Computed values

| compound | space group | system | method | remark | result |
|---|---|---|---|---|---|
| ZrS (zirconium sulfide) | I4_1md | - | r²SCAN | - | lowest optical phonon at the zone centre (negative if imaginary) 161.5 cm⁻¹ |
| Hf-Zr-Mo-Cu compound HfZrMoCu | F-43m | constrained to the HfZrMoIr lattice | PET-OMat-S (machine-learned potential) | - | lowest optical phonon at the zone centre (negative if imaginary) 148.2 cm⁻¹ |
| ZnSeF | C2 | - | PBEsol | - | lowest optical phonon at the zone centre (negative if imaginary) 46.91 cm⁻¹ |
| CsRb2K2H5 (cesium rubidium potassium hydride) | C2/m | - | r²SCAN | - | lowest optical phonon at the zone centre (negative if imaginary) 45.37 cm⁻¹ |
| NaScBi2O6 (sodium scandium bismuth oxide) | R3 | -3% equibiaxial strain in (0001) | r2SCAN+D3(BJ) | - | lowest optical phonon at the zone centre (negative if imaginary) 112.3 cm⁻¹; mean electronic relative permittivity 5.569; long-wavelength refractive index (mean over directions) 2.360 |
| MgCd2HgTe4 | P-42m | at 3 GPa | r²SCAN | - | lowest optical phonon at the zone centre (negative if imaginary) 13.24 cm⁻¹ |
| chalcopyrite AgGaTe2 | - | +3% equibiaxial strain in (110) | rev-vdW-DF2 | - | lowest optical phonon at the zone centre (negative if imaginary) -43.69 cm⁻¹ |
| RbLiAg2Te2 (rubidium lithium silver telluride) | P-3m1 | - | PBEsol | - | lowest optical phonon at the zone centre (negative if imaginary) 19.31 cm⁻¹ |
| La-Ag-Sn compound La2AgSn3 | Cm | - | PBEsol | - | lowest optical phonon at the zone centre (negative if imaginary) 57.13 cm⁻¹; electron-phonon coupling constant λ 0.379; electrons' mean free path at 300 K 4.447 nm |
| TaVTi4Ga2 | I4/mmm | +1% biaxial strain in the (001) plane | r²SCAN | - | lowest optical phonon at the zone centre (negative if imaginary) 85.25 cm⁻¹ |
| CuAg3Si2Se6 | P1 | under 1 GPa | PET-MAD-S 1.6 (machine-learned potential) | - | lowest optical phonon at the zone centre (negative if imaginary) 22.34 cm⁻¹ |
| Hf2ZrSe4Te2 | P3m1 | at 3 GPa | r2SCAN+rVV10 | - | lowest optical phonon at the zone centre (negative if imaginary) 25.48 cm⁻¹ |
| Y2OH4 | R-3m | - | HSE06 | - | lowest optical phonon at the zone centre (negative if imaginary) 116.3 cm⁻¹ |
| YAuS2 (yttrium gold sulfide) | R-3m | - | r²SCAN | - | lowest optical phonon at the zone centre (negative if imaginary) 65.67 cm⁻¹; mean lattice thermal conductivity at 300 K 4.350 W/(m K); lattice thermal conductivity across the c axis at 300 K 4.053 W/(m K); lattice thermal conductivity along the c axis at 300 K 4.945 W/(m K); mean lattice thermal conductivity at 300 K with a single isotope of each element 4.357 W/(m K) |
| MgTa2O5 (magnesium tantalum oxide) | Cmcm | - | CHGNet 0.3.0 (machine-learned potential) | doubtful: it relaxed to a cell whose proportions differ from the given one's by over 8% | lowest optical phonon at the zone centre (negative if imaginary) -50.95 cm⁻¹ |
| Zr-Ti-Ga compound Zr2TiGa | P4/mmm | - | PBEsol | - | lowest optical phonon at the zone centre (negative if imaginary) 151.4 cm⁻¹; resistivity from phonons at 300 K (in the basal plane) 32.96 μΩ cm; resistivity from phonons at 300 K (along c) 39.62 μΩ cm; electron-phonon coupling constant λ 0.455; electrons' mean free path at 300 K 3.836 nm |
| Rb2CaThO4 | P2/m | +1.2% biaxial strain in the (010) plane | PBEsol | - | lowest optical phonon at the zone centre (negative if imaginary) 44.74 cm⁻¹; mean electronic relative permittivity 3.600; long-wavelength refractive index (mean over directions) 1.897 |
| Ti-Mn-Co-Sn compound TiMnCoSn | F-43m | -1.5% equibiaxial strain in (001) | PET-OMat-S (machine-learned potential) | - | lowest optical phonon at the zone centre (negative if imaginary) 212.3 cm⁻¹ |
| Nb3CuAu2Zn6 | Cmmm | -3.6% uniaxial strain along [010] | HSE06 | - | lowest optical phonon at the zone centre (negative if imaginary) 45.49 cm⁻¹ |
| SnNI | P4/nmm | - | vdW-DF2 | - | lowest optical phonon at the zone centre (negative if imaginary) -47.54 cm⁻¹ |
| Ge8S3SeTe4 | R-3m | - | PET-OMat-S (machine-learned potential) | - | lowest optical phonon at the zone centre (negative if imaginary) -119.5 cm⁻¹ |
| InAl5P6 | C222 | - | PET-OMat-S+D3(BJ) (machine-learned potential) | - | lowest optical phonon at the zone centre (negative if imaginary) 84.17 cm⁻¹; mean lattice thermal conductivity at 300 K 25.47 W/(m K); mean lattice thermal conductivity at 300 K with a single isotope of each element 25.52 W/(m K) |
| Y-Zn-Ga compound YZn2Ga2 | I4/mmm | - | PBEsol | - | lowest optical phonon at the zone centre (negative if imaginary) 76.08 cm⁻¹ |
| MoN2 (molybdenum nitride) | P6_3/mmc | under 15 GPa | r²SCAN | - | lowest optical phonon at the zone centre (negative if imaginary) 160.2 cm⁻¹; mean lattice thermal conductivity at 300 K 155.7 W/(m K); lattice thermal conductivity across the c axis at 300 K 147.8 W/(m K); lattice thermal conductivity along the c axis at 300 K 171.4 W/(m K); mean lattice thermal conductivity at 300 K with a single isotope of each element 230.9 W/(m K) |